Q: What does HSE give for ordered Sn$_{0.4}$Ge$_{0.2}$Si$_{0.4}$ [P-1]?
A: The density of states within about 0.4 eV of the Fermi level is 0.034 states/eV per atom.

Task: estimate the N12 result for Zr$_3$SnSi [Cmmm].
Answer: density of states within about 0.4 eV of the Fermi level 0.743 states/eV per atom

Task: estimate the DFT-LDA result for a neutral Va$_\text{Se}$ center (site 1 of 3) in Mo$_3$VS$_5$Se$_3$ [Pm] (24-atom supercell).
Answer: density of states within about 0.4 eV of the Fermi level 0.388 states/eV per atom

Q: What does GGA-PBEsol give for a Pt$_\text{Au}$ center (next to 10 Ag and 2 Au) in Au$_3$Ag$_7$ [P-1] (substitution level 1/9) (remark: doubtful)?
A: The density of states within about 0.4 eV of the Fermi level is 0.245 states/eV per atom.

Task: estimate the BLYP result for a N$_\text{O}$ center (site 14 of 15) in Ti$_8$O$_{15}$ [P-1] (substitution level 1/30).
Answer: density of states within about 0.4 eV of the Fermi level 0.480 states/eV per atom, spin polarisation near the Fermi level 17.62 %, net spin moment of the cell 2.169 μB and largest spin moment on one atom 0.300 μB

Q: What does HSE give for a neutral Ta$_\text{Pd}$ center (site 3 of 4) in MgTa$_2$Pd$_9$ [P4/mmm] (24-atom supercell)?
A: The density of states within about 0.4 eV of the Fermi level is 0.269 states/eV per atom.

Task: estimate the WC result for rock-salt LaTe [Fm-3m].
Answer: density of states within about 0.4 eV of the Fermi level 0.715 states/eV per atom

Q: What does DFT-LDA give for ZrVN2 [P4/mmm]?
A: The density of states within about 0.4 eV of the Fermi level is 0.779 states/eV per atom, the spin polarisation near the Fermi level is 31.62 % and the largest spin moment on one atom is 0.838 μB.

Task: estimate the r2SCAN+rVV10 result for a neutral Va$_\text{Cr}$ center (site 2 of 2) in Cr$_2$NbMoN$_4$ [P3m1] (32-atom supercell) (remark: doubtful: the cells may be in different spin or electronic states, so their differences needn't come from the stated change).
Answer: density of states within about 0.4 eV of the Fermi level 0.313 states/eV per atom and net spin moment of the cell 6.255 μB

Task: estimate the HSE result for a neutral Va$_\text{Au}$ center (site 1 of 2) in Ba$_8$RhAu$_4$ [R-3m] (26-atom supercell).
Answer: density of states within about 0.4 eV of the Fermi level 0.656 states/eV per atom

Q: What does HSE give for a Zn$_\text{Ag}$ center in Fe$_2$AgS$_3$ [Cmce] (substitution level 1/4)?
A: The density of states within about 0.4 eV of the Fermi level is 0.279 states/eV per atom.

Q: What does GGA-PBEsol give for a neutral Va$_\text{Mg}$ center in Mg$_3$In [P6$_3$/mmc] (24-atom supercell)?
A: The density of states within about 0.4 eV of the Fermi level is 0.402 states/eV per atom.

Task: estimate the GGA-PBEsol result for a neutral Mo$_\text{W}$ center in ordered W$_{0.125}$Mo$_{0.875}$ [P4/mmm] (32-atom supercell).
Answer: density of states within about 0.4 eV of the Fermi level 0.663 states/eV per atom

Q: What does WC give for Sr3La3ScSe8 [R-3m]?
A: The density of states within about 0.4 eV of the Fermi level is 0.373 states/eV per atom.

Task: estimate the r2SCAN+SOC result for a F$_\text{N}$ center in Hf$_3$AlN [Cmcm] (substitution level 1/6).
Answer: density of states within about 0.4 eV of the Fermi level 0.477 states/eV per atom

Q: What does GGA-PBEsol give for a neutral Va$_\text{Sr}$ center in SrLaAuIn [F-43m] (32-atom supercell)?
A: The density of states within about 0.4 eV of the Fermi level is 0.708 states/eV per atom.

Q: What does r²SCAN give for a neutral Se$_\text{In}$ center in a sheet of InSb$_2$Se (36-atom supercell)?
A: The density of states within about 0.4 eV of the Fermi level is 0.368 states/eV per atom.

Task: estimate the r²SCAN result for a Cu$_\text{Pt}$ center (next to 1 Mg and 11 Pt) in MgPt$_8$ [I4/mmm] (substitution level 1/24).
Answer: density of states within about 0.4 eV of the Fermi level 0.930 states/eV per atom

Q: What does r²SCAN give for a Mg$_\text{Ti}$ center in TiAu$_2$ [I4/mmm] (substitution level 1/9)?
A: The density of states within about 0.4 eV of the Fermi level is 0.495 states/eV per atom, the spin polarisation near the Fermi level is 25.70 %, the net spin moment of the cell is 2.634 μB and the largest spin moment on one atom is 0.581 μB.

Q: What does HSE give for MoSi$_2$ (molybdenum disilicide) [Pnma]?
A: The density of states within about 0.4 eV of the Fermi level is 0.065 states/eV per atom.

Task: estimate the r²SCAN result for MgScPd$_4$Sn$_2$ [R-3m].
Answer: density of states within about 0.4 eV of the Fermi level 0.403 states/eV per atom

Q: What does r2SCAN+D3(BJ) give for a Cl$_\text{S}$ center in Hf$_3$SSe$_3$Te$_2$ [P3m1] (substitution level 1/4)?
A: The density of states within about 0.4 eV of the Fermi level is 0.252 states/eV per atom.

Task: estimate the GGA-PBEsol result for a neutral Pd vacancy (site 3 of 5) in Pd12AuIn3 [P4/mmm] (32-atom cell).
Answer: density of states within about 0.4 eV of the Fermi level 0.800 states/eV per atom

Task: estimate the GGA-PBEsol result for Sc$_2$Ru$_4$GaAl [P4/mmm].
Answer: density of states within about 0.4 eV of the Fermi level 0.993 states/eV per atom

Task: estimate the HSE result for a Ta$_\text{Hf}$ center in Hf$_4$SiP [P4/mcc] (substitution level 1/16).
Answer: density of states within about 0.4 eV of the Fermi level 0.324 states/eV per atom

Task: estimate the r²SCAN result for Ta$_3$MnIr$_4$ [Cmmm].
Answer: density of states within about 0.4 eV of the Fermi level 0.560 states/eV per atom, spin polarisation near the Fermi level -6.88 % and largest spin moment on one atom 2.857 μB

Q: What does v2-sregTM give for TiV$_2$Sb [P4$_2$/mmc]?
A: The density of states within about 0.4 eV of the Fermi level is 1.208 states/eV per atom.

Q: What does HSE06+D3(BJ) give for a N$_\text{S}$ center (site 1 of 2) in 4Hb-tantalum(IV) sulfide (substitution level 1/24)?
A: The density of states within about 0.4 eV of the Fermi level is 0.401 states/eV per atom.

Task: estimate the DFT-LDA result for a neutral Va$_\text{C}$ center in Sc$_8$C$_3$N [R-3m] (24-atom supercell).
Answer: density of states within about 0.4 eV of the Fermi level 0.891 states/eV per atom

Q: What does r²SCAN give for a neutral Va$_\text{Mg}$ center (site 1 of 2) in Mg$_2$Au [Pnma] (24-atom supercell)?
A: The density of states within about 0.4 eV of the Fermi level is 0.323 states/eV per atom.

Task: estimate the r²SCAN result for SbAs$_2$Se$_6$ [C2/c].
Answer: density of states within about 0.4 eV of the Fermi level 0.273 states/eV per atom

Task: estimate the HSE result for a neutral Va$_\text{Zn}$ center (site 3 of 3) in Rh$_3$Zn$_2$Al [Cmmm] (36-atom supercell).
Answer: density of states within about 0.4 eV of the Fermi level 0.317 states/eV per atom